First-principles data

According to DFT-r2SCAN, He_{i} in zinc-blende AlAs (space group F-43m) (in the lowest-energy configuration along its migration path) (remark: not checked against measurements) has a one third of the trace of the isotropic elastic dipole tensor, Tr(P)/3, in the 0 charge state (positive if the defect expands the lattice) of 1.9 eV.